Computed values

compound	space group	functional	result
AuCuPd2	#123	r2SCAN meta-GGA	shear modulus G 42.1 GPa; elastic modulus 117 GPa; Poisson ratio 0.39; crystallographic density D_x 13.4 g/cm³; bulk modulus (K) 172 GPa; universal elastic anisotropy index 3.4
HfMn2O6Sn	#146	HSE06 hybrid DFT	calculated bandgap 3.61 eV
IrP3O9	Cc	HSE06 hybrid DFT	calculated bandgap 4.32 eV
HfRh4Zn3	#166	r2SCAN meta-GGA	C11 308 GPa; C12 148 GPa; C13 128 GPa; C33 338 GPa; C44 66.4 GPa; C14 -19.4 GPa